{"formula": "silver uranium oxide Ag2UO4", "sg": "I4/mmm", "xc": "HSE06", "ΔH_f [eV atom⁻¹]": -1.87}
{"formula": "strontium lanthanum iron oxide SrLaFe2O5", "sg": "P4/mmm", "xc": "PET-OMat-S (machine-learned potential)", "bulk modulus [GPa]": 114}
{"formula": "Na2CuSbS4", "sg": "Amm2", "case": "+3% biaxial strain in the (001) plane", "xc": "r2SCAN", "remark": "doubtful", "DOS near E_F (about ±0.2 eV) [states/eV per atom]": 0.672, "strain energy E_s [meV atom⁻¹]": 5.101}
{"formula": "TiMn2Fe5 intermetallic", "sg": "I4/mmm", "case": "at 5 GPa", "xc": "MACE-MPA-0 (machine-learned potential)", "V/N [Å³ per atom]": 11.1}
{"formula": "Pt2PdMn3", "sg": "P3m1", "case": "spins ferromagnetic", "xc": "HSE06", "theoretical energy band gap [eV]": 0.00}
{"formula": "silver bismuth selenide Ag3BiSe4", "sg": "Fmm2", "xc": "LDA", "DOS near E_F (about ±0.4 eV) [states/eV per atom]": 0.601}
{"formula": "PdIn2Br4Cl2", "sg": "I4/mmm", "xc": "LDA", "V/N [Å³ per atom]": 25.1}
{"formula": "CoNi2CuSn4 intermetallic", "sg": "P3m1", "xc": "PET-OMat-S (machine-learned potential)", "elastic tensor component C44 [GPa]": 59.90, "Poisson's ratio (Voigt–Reuss–Hill average)": 0.339, "isotropic aggregate V_P [km/s]": 4.286, "S-wave velocity of the polycrystalline material [km/s]": 2.118, "Debye temperature from elastic wave velocities [K]": 271.1}
{"formula": "chromium zirconium nitride CrZrN2", "sg": "C2/m", "case": "spins up-up-down", "xc": "WC", "DOS near E_F (about ±0.4 eV) [states/eV per atom]": 0.463, "spin polarization around the Fermi energy [%]": 2.34, "maximum local spin moment [Bohr magnetons]": 1.890, "energy relative to the ferromagnetically initialized state [meV per Cr atom]": 122.0}
{"formula": "titanium(IV) selenide", "sg": "Pbcn", "case": "on the lattice of PbSe2", "xc": "PBEsol", "energy at which optical absorption first reaches 10 per micrometre [eV]": 0.877, "power reflection coefficient at 589 nm [%]": 41.13, "refractive index n (λ = 589 nm)": 3.190, "refractive index n (λ = 193 nm)": 1.370, "extinction coefficient at 193 nm": 0.898, "experimental value": "unstrained TiSe2 (P-3m1): refractive index = 5.92"}
{"formula": "PtCu3Al3 intermetallic", "sg": "R3m", "xc": "SevenNet-l3i5 (machine-learned potential)", "wavenumber of the lowest-lying optical phonon at the Brillouin zone centre (negative if imaginary) [1/cm]": 45.81}
{"formula": "cesium tin bismuth bromide CsSnBiBr6", "sg": "P312", "xc": "vdW-DF-cx", "direction-averaged hole mass m_h (harmonic mean) [m0]": 3.295}
{"formula": "SrIr3Al2", "sg": "P6/mmm", "case": "on the lattice of SrIr3Ga2", "xc": "r2SCAN", "theoretical energy band gap [eV]": 0.00}
{"formula": "cesium mercury indium chloride CsHgInCl6", "sg": "P312", "xc": "PBEsol", "G_H [GPa]": 4.98, "E_VRH [GPa]": 13.54, "elastic tensor component C11 [GPa]": 28.74, "elastic tensor component C12 [GPa]": 17.35, "elastic tensor component C13 [GPa]": 11.23}
{"formula": "magnesium titanium carbide MgTi2C", "sg": "R-3m", "case": "+3.6% shear strain between [11-20] and [0001]", "xc": "vdW-DF-cx", "theoretical energy band gap [eV]": 0.00}
{"formula": "Ni2PtCu4Al3 intermetallic", "sg": "P3m1", "xc": "MACE-MPA-0 (machine-learned potential)", "G_H [GPa]": 32.91, "E_VRH [GPa]": 90.34, "elastic tensor component C11 [GPa]": 163.8, "elastic tensor component C12 [GPa]": 115.5, "elastic tensor component C13 [GPa]": 63.65, "elastic tensor component C33 [GPa]": 254.5}
{"formula": "Co3Ag2Cu2 intermetallic", "sg": "Cm", "case": "at 5 GPa", "xc": "PBEsol", "DOS near E_F (about ±0.2 eV) [states/eV per atom]": 0.875, "spin polarization around the Fermi energy [%]": -63.87, "maximum local spin moment [Bohr magnetons]": 1.602}
{"formula": "Ca5Li2", "sg": "C2/c", "xc": "N12", "remark": "doubtful: it includes the strain energy of another functional's geometry", "ΔH_f [eV atom⁻¹]": 0.06}
{"formula": "MgMn2Hg2Te5", "sg": "Cm", "case": "on the lattice of MgCd2Hg2Te5", "xc": "PBEsol", "maximum local spin moment [Bohr magnetons]": 4.254}
{"formula": "SbVO4", "sg": "Cmc21", "xc": "mBJ", "theoretical E_g^dir [eV]": 2.136}
{"formula": "CsKHgPb", "sg": "Ama2", "xc": "PBEsol", "theoretical energy band gap [eV]": 0.37}
{"formula": "LaNiRhSn2", "sg": "P4/nmm", "case": "-1.5% biaxial strain in the (001) plane", "xc": "PET-OMat-S (machine-learned potential)", "V/N [Å³ per atom]": 21.0}
{"formula": "lanthanum copper oxide LaCuO3", "sg": "Ama2", "xc": "optB88-vdW", "ΔH_f [eV atom⁻¹]": -2.27}
{"formula": "magnesium cadmium zinc oxide MgCdZn4O6", "sg": "P3", "case": "-1.5% biaxial strain in the (0001) plane", "xc": "evGW@r2SCAN", "theoretical E_g^dir [eV]": 3.289}